Calculations on C<sub>5</sub>H<sub>4</sub>N<sub>2</sub>Se<sub>2</sub> (#11) (+1% biaxial strain in the (010) plane) with PET-MAD-S 1.6+D3(BJ) (machine-learned potential) yield an average volume per atom of 12 Å3/atom.